formula	symmetry	case	theory	remark	highest zone-center phonon frequency [cm⁻¹]
ordered ZnS0.5Se0.5	No. 115	pressurized to 3 GPa	GGA-PBE	without LO-TO splitting	288
ordered GeS0.25Se0.5Te0.25	No. 25	-	MACE-MPA-0 (machine-learned potential)	without LO-TO splitting	240
inverse perovskite InTi3N	-	under uniaxial strain of +2.25% in the [110] direction	SevenNet-0+D3(BJ) (machine-learned potential)	without LO-TO splitting	343
Al3AsSb2	No. 44	-	GGA-PBEsol	without LO-TO splitting	343